Computed values

Compound  Symmetry  System  Method  Remark  Result  experiment
LiInSe2  Pna21  -  MACE-MPA-0+D3(BJ) (machine-learned potential)  -  volume 25.5 Å^3/atom  -
InGaS3  R3c  -  DFT-PBEsol  -  elastic-constant Debye temperature TD 297.7 K  -
Ba3In2Sb4  C2/m  -  SevenNet-0 (machine-learned potential)  -  E_f -0.79 eV/atom  -
SnGeS2Se2  Pm  sheet, 1 layer  PBE+D3(BJ)  -  cleavage energy 0.35 J/m²  -
gallium(III) arsenide (GaAs)  -  (110) slab, 4.1 Å film  DFT-PBE  -  surface energy per unit area 0.44 J/m²  surface energy 0.86 J/m² (zinc-blende, (110) face)
trisodium bismuthide (Na3Bi)  Fm-3m  -  DFT-PBEsol  -  E_f -0.38 eV/atom  Na3Bi (hexagonal, P63/mmc): formation enthalpy -45.5 kcal/mol (298 K)
germanium carbide (GeC)  P6_3/mmc  isolated sheet, 1 layer  HSE06@PBE  -  calculated Eg 2.84 eV  -
Sc2S2Se  I-4m2  -  DFT-PBEsol  without LO-TO splitting  maximum zone-center phonon frequency (no LO-TO splitting) 377 cm-1  -
Al2Cu  P-3m1  Zn substituting for Al, 1 in 18  DFT-PBE  -  density of states N(E) averaged over approximately EF ± 0.4 eV 0.274 states/eV per atom  -
SiC3  R3m  O substituting for C (next to 3 C and 1 Si), under -0.75% of biaxial strain in the (0001) plane ({111} on the underlying cubic axes), 1 in 21  DFT-HSE06  -  calculated widest band gap in the vicinity of the Fermi level 0.869 eV; calculated occupied-unoccupied gap 0.406 eV  -
NaY2ScS4  C2/m  -  PET-MAD-S 1.6 (machine-learned potential)  -  E_f -2.17 eV/atom  -
Ga6N5P  Cm  neutral missing N atom (site 2 of 5), 24-atom cell, from the pure elements  DFT-r2SCAN  -  E_form 3.20 eV  -